Simulation summary

crystal; space group; case; theory; remark; energy of substitution [eV]
MoTiSeTe3; P3m1, No. 156; Nb at the Mo position, 1 in 4; PET-OMat-S (machine-learned potential); doubtful: it includes the strain energy of another functional's geometry; -0.5
rutile CrO2; P4_2/mnm, No. 136; Sc at the Cr position, 1 in 8; SCAN; doubtful: it includes the strain energy of another functional's geometry; -1.8
Zn2MgO3; Pmm2, No. 25; La at the Mg position, 1 in 8; DFT (PBE); doubtful: it includes the strain energy of another functional's geometry; -0.3
AlScN2; R-3m, No. 166; Zr at the Sc position, under +2% of biaxial strain in the (0001) plane ({111} on the underlying cubic axes), 1 in 8; PET-MAD-S 1.6 (machine-learned potential); -; 0.6